compound  space group  system  theory  remark  result
BaTiO3 (perovskite, 8 f.u. cell, 5 Hf in place of Ti)  -  one quasi-random cell, stress-free, space group Amm2  HSE06 on r2SCAN+rVV10 geometries  not checked against measurements  theoretical band-gap energy 4.2 eV
an O vacancy in a stack of orthorhombic Hf0.5Zr0.5O2 between W(001) electrodes with 6.0 more O per nm²  -  8.9 Å from the electrode's outer plane at interface 2, in the orthorhombic Hf0.5Zr0.5O2, at a site bonded to 2 Hf + 1 Zr, 7.5×10¹³ per cm²  DFT-HSE06  one site in one model; the charge is unsure  defect charge q for the Fermi level at that of the electrode 2 e
cubic Au (gold)  Fm-3m, cubic  freestanding nanowire (growth direction [111], diameter 0.56 nm), 10 atoms per repeat  DFT-r2SCAN  not checked against measurements; partly reconstructed from the ideal cut  formation energy per atom relative to the parent bulk crystal at 0 K 0.911 eV per atom; excess energy per unit nominal surface area at 0 K 1.16 J m-2
bare Ta(110)  -  ordered monolayer of the thiol C2H6S (R-SH → RS* + ½ H2, R = ethyl), 4.35 molecules per nm², 1 per cell  BEEF-vdW on rev-vdW-DF2 geometries  this kind of calculation missed its lab check; such changes were mostly too negative  WF shift vs. uncoated substrate -2.25 eV
isolated system of one neutral palladium atom and one neutral indium atom  -  lowest electronic state found, relative to the separate atoms  scalar-relativistic CCSD(T)  not checked against measurements  interatomic potential energy U(r) at r = 1.5 Å 27.60 eV; interatomic potential energy U(r) at r = 1.6 Å 16.66 eV; interatomic potential energy U(r) at r = 1.8 Å 4.989 eV; interatomic potential energy U(r) at r = 2 Å 0.217 eV; interatomic potential energy U(r) at r = 2.2 Å -1.563 eV
aqueous reaction of water with the SiCN model cluster Si(NH2)3-NHCH3 that breaks the Si–N bond  -  3 further explicit waters, in pure water, associative path  ωB97M-V/C-PCM//B3LYP-D4  this method missed its lab check; the change with temperature is unreliable; ωB97M-V's Si-N barriers are far below those from measured etch rates  log10 k (Eyring, per bond, k in s⁻¹, 80 °C, pure water) 0.8; log10 k (Eyring, per bond, k in s⁻¹, 160 °C, pure water) 1.5
the aqueous reaction H2O2 + GeHF(GeH3)2 → H2O + GeHF(GeH3)(OGeH3)  -  undissociated molecules at 1 mol/L in pure water, no explicit solvent  LC-ωPBE-D3(BJ)/SMD//B3LYP-D4  checked against only a few measurements  change in Gibbs energy on reaction at 25 °C -366.1 kJ mol⁻¹
monoclinic zirconium dioxide  P21/c, monoclinic  Ag incorporated on the Zr sublattice  DD-RSH-CAM  less sure for a partly filled d or f shell  (-2/-3) defect level above the top of the valence band 3.27 eV; (-2/-3) defect level below the bottom of the conduction band 3.02 eV